Computed values

crystal; system; method; remark; smallest bond length between I of the adsorbate and Al of the surface [angstrom]
atomic I adsorbed on Al-terminated θ-CuAl2(001) precovered with 6.2 C2H5 per nm²; 1.46 nm² cell; rev-vdW-DF2; "the surface itself rearranges; the layer has a lower arrangement that the search missed"; 2.72